Calculations on an O vacancy with added 2 H near the interface of Hf0.5Zr0.5O2/SiO2 on Si(001) (0.1 Å into the amorphous SiO2 from interface 2, the first interface of SiO2 with Hf0.5Zr0.5O2) with HSE06 (remark: one site in one model; not checked against measurements) yield a binding energy (positive if bound) relative to 2 separate atoms of interstitial H 2.1 Å into the amorphous SiO2 (Fermi level at the VBM of Si) of 0.41 eV, a binding energy (positive if bound) relative to 2 separate atoms of interstitial H 2.1 Å into the amorphous SiO2 (Fermi level at mid-gap of Si) of 0.84 eV and a binding energy (positive if bound) relative to 2 separate atoms of interstitial H 2.1 Å into the amorphous SiO2 (Fermi level at the CBM of Si) of 0.59 eV.

Calculations on crystalline InGaZnO₄ (R3m) at a substitutional Sb doping level of 1.4×10²¹/cm³ (Zn-site fraction 11.1%) (host crystal with unmixed Ga and Zn layers at its undoped r2SCAN lattice constants, regularly spaced neutral dopants on sites with mirror symmetry only, without spin-orbit effects) with HSE06 on r²SCAN geometries (remark: not checked against measurements; another form is close in energy, and other methods may prefer it) yield a calculated average in-gap impurity band energy relative to the VBM of 1.80 eV, a calculated energy of the in-gap impurity band bottom with respect to the valence band edge of 1.48 eV, a calculated in-gap impurity band top (VBM = 0) of 1.88 eV, an in-gap impurity band filling of 100 %, a proportion of the impurity-induced gap states residing on antimony of 32 % and a contribution of the atoms neighboring Sb to the in-gap impurity band of 49 %.

Calculations on the reaction Si2H6* → 2 SiH3* on Co/Si-terminated CoSi(100) precovered with 1.9 (EtCp) per nm² (in-plane cell area 1.56 nm²) with RPBE//rev-vdW-DF2 (remark: not checked against measurements; it may split as it lands) yield a reaction energy relative to isolated adsorbed species, without coadsorbate interactions of -0.16 eV.

Calculations on the etch step (*O)SiF3 + HCl(g) → *OH + SiClF3(g) (HCl breaking the last Si-O back bond; once the site has reacted with 2 HF) on amorphous SiO₂ with 1.4 × 10¹⁴ free OH groups/cm² (initial d(Si-F) = 1.56, 1.57, 1.58 Å and d(Si-O) = 1.59 Å at the reacting Si, 1.59 Å bond broken, cell area 1.45 nm²) with r²SCAN+rVV10 (remark: one patch of a glass that a learned potential made; one site of one small amorphous model; the surface is metastable, as it has a lower form) yield a barrier ZPE correction (referenced to the adsorbed initial state) of 0.01 eV, a zero-point energy difference, transition state minus isolated reactants of 0.07 eV, a ZPE correction to E_ads (before reaction) of 0.06 eV and a ZPE(separated products) − ZPE(separated reactants) of 0.09 eV.

With r²SCAN+rVV10 with HSE06 band edges, we obtain for interstitial H in rhombohedral Bi2Se3 (R-3m) (in the growth that favours it most, with chemical potentials relative to the elements of -0.71 eV for H) (remark: a lower state may be missing; not checked against measurements) an energy of formation for net charge +1 with the electron chemical potential at the VBM of 0.71 eV, an energy of formation for net charge -1 with the electron chemical potential at the VBM of 2.56 eV and a defect formation energy with EF halfway between the VBM and CBM of 1.12 eV.

Calculations on cyclo[C(C)CHCHCHCH]* on Rh(100) with RPBE//rev-vdW-DF2 (remark: the same calculation in rev-vdW-DF2 missed its lab check) yield a formation energy ΔEf with respect to gaseous CH₄ and H₂ of 7.31 eV.

With r2SCAN, we obtain for crystalline GaAs (F-43m) containing 6.25 Hg_Ga impurities per hundred Ga sites (1.4×10²¹ cm⁻³) (periodic arrangement of neutral dopant atoms, cell size and shape as in the undoped r2SCAN bulk) (remark: the same calculation in HSE06 missed its lab check) an effect of spin-orbit interaction on the optical effective mass m*_opt (pure host, rigid bands, equal hole count) of 17 %.

Calculations on (Dy, H) co-doped anatase TiO₂ (1 Dy_Ti + 1 H_i in 16 f.u.) (energetically preferred among sampled configurations, mechanically free, P1 structure, axes a ≤ b of the anatase parent cell) with LDA (remark: not checked against measurements) yield an a-axis length of 3.759 Å, a unit-cell edge length b of 3.759 Å, a unit-cell dimension c of 9.658 Å, a V/f.u. of 34.12 Å^3 and a largest deviation of α, β or γ from 90° of 0.4 deg.